Calculated properties

| Compound | Symmetry | Method | Remark | Enthalpy of formation [eV/atom] | experiment |
|---|---|---|---|---|---|
| La2ZnSiO6 | P4/mmm, tetragonal | DFT-PBE | doubtful: it includes the strain energy of another functional's geometry | -2.77 | - |
| RbCdCrF6 | Imma, orthorhombic | PBE+U | - | -2.90 | - |
| La3LiAu2O6 | C2/m | MACE-MPA-0 (machine-learned potential) | - | -2.54 | - |
| HfZrSnS6 | P3m1, trigonal | LAK | doubtful: it includes the strain energy of another functional's geometry | -1.39 | - |
| YScGa4N6 | Cm | rev-vdW-DF2 | doubtful: it includes the strain energy of another functional's geometry | -0.91 | - |
| scandium sesquioxide | R-3, rhombohedral | DFT-PBEsol | - | -3.58 | Sc2O3 (Ia-3): formation enthalpy -1918.8 kJ/mol (298 K) |
| cubic perovskite calcium metastannate | Pm-3m, cubic | DFT-PBEsol | - | -2.00 | - |
| CuZn2CdO4 | Pm, monoclinic | DFT-PBE | doubtful: the cell isn't fully relaxed | -1.02 | - |
| KBe2BO3H2 | R32, rhombohedral | DFT-PBE | - | -1.74 | - |
| Ti3W2VN6 | Amm2, orthorhombic | DFT (r2SCAN) | - | -1.25 | - |
| ordered In0.25Ga0.25Al0.5Sb | Cm, monoclinic | DFT (LDA) | - | -0.16 | - |
| Cr2OSeI2 | Pmm2, orthorhombic | rev-vdW-DF2 | - | -0.71 | - |